Compound; Case; Theory; Remark; Result
gas-phase reaction Mo(C6H6)(CO)3 → Mo(CO)3 + C6H6; -; ωB97M-V//PBE0-D3(BJ); not checked against measurements; "BDE_298 260.1 kJ/mol; reaction Gibbs free energy at 298 K and 1 bar 210 kJ/mol; reaction Gibbs free energy at 500 K and 1 bar 174 kJ/mol; reaction Gibbs free energy at 700 K and 1 bar 139 kJ/mol"
gas-phase reaction SbH2(SiMe3) → SbH2 + SiMe3; -; ωB97M(2)//PBE0-D3(BJ); -; BDE_298 261.4 kJ/mol
the gas-phase reaction Ni(CO)4 → Ni(CO)3 + CO; -; ωB97M-V//PBE0-D3(BJ); "this method missed its lab check; unsure, as CCSD(T) disagrees"; "BDE_298 95.4 kJ/mol; reaction Gibbs free energy at 298 K and 1 bar 48 kJ/mol; reaction Gibbs free energy at 500 K and 1 bar 14 kJ/mol; reaction Gibbs free energy at 700 K and 1 bar -19 kJ/mol"
gas-phase reaction Rh(C5Me5)(cod) → Rh(C5Me5) + cod; cod: 1,5-cyclooctadiene; r2SCAN-D4//PBE0-D3(BJ); not checked against measurements; BDE_298 395.2 kJ/mol
the gas-phase reaction In(NMe2)(OiPr)2 → In(OiPr)2 + NMe2; -; ωB97M-V//PBE0-D3(BJ); not checked against measurements; "BDE_298 226.7 kJ/mol; reaction Gibbs free energy at 298 K and 1 bar 173 kJ/mol; reaction Gibbs free energy at 500 K and 1 bar 136 kJ/mol; reaction Gibbs free energy at 700 K and 1 bar 98 kJ/mol"
gas-phase reaction WF2(OH)4 → WF2(OH)3 + OH; -; PBE0-D3(BJ); not checked against measurements; "BDE_298 345.8 kJ/mol; molar reaction entropy Δ_rS_m at 298 K and 1 bar 161 J/(mol K)"
gas-phase reaction La(NH2)3 → La(NH2)2 + NH2; -; ωB97M-V//PBE0-D3(BJ); not checked against measurements; "BDE_298 399.5 kJ/mol; reaction Gibbs free energy at 298 K and 1 bar 351 kJ/mol; reaction Gibbs free energy at 500 K and 1 bar 317 kJ/mol; reaction Gibbs free energy at 700 K and 1 bar 284 kJ/mol"
gas-phase reaction Si(NMe2)(OiPr)3 → Si(NMe2)(OiPr)2 + OiPr; -; ωB97M-V//PBE0-D3(BJ); not checked against measurements; "BDE_298 528.7 kJ/mol; reaction Gibbs free energy at 298 K and 1 bar 466 kJ/mol; reaction Gibbs free energy at 500 K and 1 bar 422 kJ/mol; reaction Gibbs free energy at 700 K and 1 bar 377 kJ/mol"